{"compound": "amorphous InGaZnO4", "system": "In atom (bonded to 6 O; 3.64 Å from the defect) at an O vacancy (charge +2; the missing O was bonded to 2 In, 1 Ga and 1 Zn; nearest metals In at 2.3 Å, In at 2.3 Å, Zn at 2.5 Å, Ga at 2.9 Å and Ga at 3.2 Å)", "method": "r2SCAN", "remark": "not checked against measurements; a learned potential made the glass; without the cell's charged background, about 0.2 eV higher per unit of positive charge; with the core hole its sign may differ", "initial-state In 1s binding-energy shift (relative to its element's mean in the defect-free film) [eV]": 0.14, "initial-state In 1s binding-energy shift (relative to the same atom without the defect) [eV]": 0.17}
{"compound": "a-InGaZnO (In:Ga:Zn = 10:1:1)", "system": "In atom (bonded to 6 O; 3.31 Å from the defect) at an O vacancy holding one H (charge -1; as H on metal; the missing O was bonded to 4 In; nearest metals In at 1.7 Å, In at 1.9 Å, In at 2.2 Å, In at 3.1 Å and In at 3.7 Å)", "method": "r2SCAN", "remark": "not checked against measurements; a learned potential made the glass; it may ionize in a larger cell; metals trap two of the electrons, and in HSE06 such forms are almost never as stable as charge +1; without the cell's charged background, about 0.2 eV higher per unit of positive charge; with the core hole its sign may differ", "initial-state In 1s binding-energy shift (relative to its element's mean in the defect-free film) [eV]": -0.26, "initial-state In 1s binding-energy shift (relative to the same atom without the defect) [eV]": -0.16}
{"compound": "amorphous In-Ga-Zn oxide (In:Ga:Zn = 3:1:1)", "system": "In atom (bonded to 5 O and 1 H; to 5 O without the defect; 2.00 Å from the defect) at an O vacancy holding one H (charge -1; as H on metal; the missing O was bonded to 2 In and 1 Zn; nearest metals Ga at 1.1 Å, Zn at 1.8 Å, Zn at 2.0 Å, In at 3.3 Å and Zn at 3.4 Å)", "method": "r2SCAN", "remark": "not checked against measurements; a learned potential made the glass; it may ionize in a larger cell; metals trap two of the electrons, and in HSE06 such forms are almost never as stable as charge +1; without the cell's charged background, about 0.2 eV higher per unit of positive charge; with the core hole its sign may differ", "initial-state In 1s binding-energy shift (relative to its element's mean in the defect-free film) [eV]": 0.10, "initial-state In 1s binding-energy shift (relative to the same atom without the defect) [eV]": 0.48}
{"compound": "a-InGaZnO (In:Ga:Zn = 4:2:3)", "system": "In atom (bonded to 5 O; 3.78 Å from the defect) at an O vacancy holding one H (charge -1; as H on metal; the missing O was bonded to 1 In, 1 Ga and 2 Zn; nearest metals In at 1.4 Å, In at 2.1 Å, In at 2.1 Å, Zn at 3.0 Å and Ga at 3.4 Å)", "method": "r2SCAN", "remark": "not checked against measurements; a learned potential made the glass; metals trap two of the electrons, and in HSE06 such forms are almost never as stable as charge +1; without the cell's charged background, about 0.2 eV higher per unit of positive charge; with the core hole its sign may differ", "initial-state In 1s binding-energy shift (relative to its element's mean in the defect-free film) [eV]": 0.01, "initial-state In 1s binding-energy shift (relative to the same atom without the defect) [eV]": -0.08}
{"compound": "amorphous In-Ga-Zn oxide (In:Ga:Zn = 2:1:2)", "system": "In atom (bonded to 5 O; 3.82 Å from the defect) (the lower in shift of 2 such) at interstitial H (charge -1; as H on metal; nearest metals Zn at 1.7 Å, Zn at 1.7 Å, In at 2.7 Å, In at 3.2 Å and Zn at 3.4 Å)", "method": "r2SCAN", "remark": "not checked against measurements; a learned potential made the glass; usually not the lowest form at this charge; without the cell's charged background, about 0.2 eV higher per unit of positive charge; with the core hole its sign may differ", "initial-state In 1s binding-energy shift (relative to its element's mean in the defect-free film) [eV]": -0.18, "initial-state In 1s binding-energy shift (relative to the same atom without the defect) [eV]": -0.01}
{"compound": "amorphous In2O3", "system": "In atom (neighbours O at 2.09, 2.13, 2.14, 2.16, 2.28 and 2.60 Å; nearest metal In at 3.23 Å), defect-free, quenched sample 4", "method": "r2SCAN", "remark": "not checked against measurements; a learned potential made the glass", "initial-state In 1s binding-energy shift (relative to its element's mean in the defect-free film) [eV]": 0.12}
{"compound": "a-InGaZnO (In:Ga:Zn = 4:1:1)", "system": "In atom (bonded to 5 O; to 6 O without the defect; 2.43 Å from the defect) at an O vacancy holding one H (charge +1; as H on metal; the missing O was bonded to 2 In and 2 Ga; nearest metals Ga at 1.8 Å, Ga at 2.0 Å, In at 2.3 Å, In at 2.4 Å and Ga at 3.4 Å)", "method": "r2SCAN", "remark": "not checked against measurements; a learned potential made the glass; without the cell's charged background, about 0.2 eV higher per unit of positive charge; with the core hole its sign may differ", "initial-state In 1s binding-energy shift (relative to its element's mean in the defect-free film) [eV]": 0.60, "initial-state In 1s binding-energy shift (relative to the same atom without the defect) [eV]": 0.30}
{"compound": "a-InGaZnO (In:Ga:Zn = 5:1:3)", "system": "In atom (bonded to 5 O and 1 H; to 5 O without the defect; 2.30 Å from the defect) at an O vacancy holding two H (charge +2; as one H on metal and a hydroxyl; the missing O was bonded to 3 In and 1 Ga; nearest metals Ga at 1.8 Å, In at 2.3 Å, In at 2.3 Å, In at 2.3 Å and In at 3.5 Å)", "method": "r2SCAN", "remark": "not checked against measurements; a learned potential made the glass; without the cell's charged background, about 0.2 eV higher per unit of positive charge; with the core hole its sign may differ", "initial-state In 1s binding-energy shift (relative to its element's mean in the defect-free film) [eV]": 0.57, "initial-state In 1s binding-energy shift (relative to the same atom without the defect) [eV]": 0.41}
{"compound": "amorphous In-Ga-O with In:Ga = 3:1", "system": "In atom (bonded to 5 O; 3.64 Å from the defect) at an O vacancy holding one H (charge -1; as H on metal; the missing O was bonded to 3 In and 1 Ga; nearest metals In at 2.1 Å, Ga at 2.2 Å, In at 2.5 Å, In at 2.7 Å and In at 3.7 Å)", "method": "r2SCAN", "remark": "not checked against measurements; a learned potential made the glass; it may ionize in a larger cell; metals trap two of the electrons, and in HSE06 such forms are almost never as stable as charge +1; without the cell's charged background, about 0.2 eV higher per unit of positive charge; with the core hole its sign may differ", "initial-state In 1s binding-energy shift (relative to its element's mean in the defect-free film) [eV]": 0.33, "initial-state In 1s binding-energy shift (relative to the same atom without the defect) [eV]": -0.30}
{"compound": "a-InGaZnO (In:Ga:Zn = 2:1:1)", "system": "In atom (bonded to 6 O; 3.76 Å from the defect) at an O vacancy (charge +2; the missing O was bonded to 1 In, 1 Ga and 1 Zn; nearest metals Ga at 2.1 Å, Zn at 2.1 Å, In at 2.3 Å, In at 3.7 Å and In at 3.8 Å)", "method": "r2SCAN", "remark": "not checked against measurements; a learned potential made the glass; without the cell's charged background, about 0.2 eV higher per unit of positive charge; with the core hole its sign may differ", "initial-state In 1s binding-energy shift (relative to its element's mean in the defect-free film) [eV]": -0.12, "initial-state In 1s binding-energy shift (relative to the same atom without the defect) [eV]": 0.09}
{"compound": "a-InGaZnO (In:Ga:Zn = 3:1:2)", "system": "In atom (neighbours O at 2.15, 2.16, 2.20, 2.26 and 2.27 Å; H at 1.78 Å; nearest metal Ga at 3.13 Å; 1.78 Å from the defect) at interstitial H (charge -1; as H on metal; nearest metals In at 1.8 Å, Zn at 1.8 Å, In at 2.8 Å, Zn at 2.8 Å and Zn at 3.0 Å)", "method": "r2SCAN", "remark": "not checked against measurements; a learned potential made the glass; usually not the lowest form at this charge; includes a lasting rearrangement of the glass; without the cell's charged background, about 0.2 eV higher per unit of positive charge; with the core hole its sign may differ", "initial-state In 1s binding-energy shift (relative to its element's mean in the defect-free film) [eV]": -0.07, "initial-state In 1s binding-energy shift (relative to the same atom without the defect) [eV]": 0.06}
{"compound": "a-InGaZnO (In:Ga:Zn = 1:1:2)", "system": "In atom (bonded to 5 O; 3.24 Å from the defect) at interstitial H (charge -1; as H on metal; nearest metals Ga at 1.6 Å, Zn at 2.1 Å, Zn at 3.0 Å, In at 3.2 Å and Zn at 3.3 Å)", "method": "r2SCAN", "remark": "not checked against measurements; a learned potential made the glass; usually not the lowest form at this charge; includes a lasting rearrangement of the glass; without the cell's charged background, about 0.2 eV higher per unit of positive charge; with the core hole its sign may differ", "initial-state In 1s binding-energy shift (relative to its element's mean in the defect-free film) [eV]": -0.03, "initial-state In 1s binding-energy shift (relative to the same atom without the defect) [eV]": -0.08}
{"compound": "amorphous In-Zn-O with In:Zn = 1:1", "system": "In atom (bonded to 5 O and 1 H; to 6 O without the defect; 2.10 Å from the defect) at an O vacancy holding two H (charge 0; as two H on metals; the missing O was bonded to 2 In and 1 Zn; nearest metals Zn at 1.9 Å, In at 2.0 Å, In at 2.1 Å, In at 3.1 Å and In at 3.4 Å)", "method": "r2SCAN", "remark": "not checked against measurements; a learned potential made the glass; includes a lasting rearrangement of the glass; with the core hole its sign may differ", "initial-state In 1s binding-energy shift (relative to its element's mean in the defect-free film) [eV]": 0.49, "initial-state In 1s binding-energy shift (relative to the same atom without the defect) [eV]": 0.48}
{"compound": "a-InGaZnO (In:Ga:Zn = 3:2:1)", "system": "In atom (with a share of the trapped electrons; neighbours O at 2.16, 2.18, 2.20, 2.22 and 2.33 Å; nearest metal Zn at 3.13 Å; 1.8 Å from the defect) at an O vacancy (charge 0; the missing O was bonded to 2 In and 1 Ga; nearest metals In at 1.7 Å, In at 1.8 Å, Ga at 2.4 Å, In at 3.0 Å and Ga at 3.4 Å)", "method": "r2SCAN", "remark": "not checked against measurements; a learned potential made the glass; with the core hole its sign may differ", "initial-state In 1s binding-energy shift (relative to its element's mean in the defect-free film) [eV]": 0.16, "initial-state In 1s binding-energy shift (relative to the same atom without the defect) [eV]": 0.56}
{"compound": "amorphous In-Zn-O with In:Zn = 2:1", "system": "In atom (bonded to 6 O; 2.95 Å from the defect) at interstitial H (charge -1; as a hydroxyl; nearest metals In at 2.5 Å, Zn at 2.6 Å, In at 2.7 Å, In at 2.9 Å and In at 2.9 Å)", "method": "r2SCAN", "remark": "not checked against measurements; a learned potential made the glass; it may ionize in a larger cell; metals trap two of the electrons, and in HSE06 such forms are almost never as stable as charge +1; includes a lasting rearrangement of the glass; without the cell's charged background, about 0.2 eV higher per unit of positive charge; with the core hole its sign may differ", "initial-state In 1s binding-energy shift (relative to its element's mean in the defect-free film) [eV]": 0.32, "initial-state In 1s binding-energy shift (relative to the same atom without the defect) [eV]": -0.13}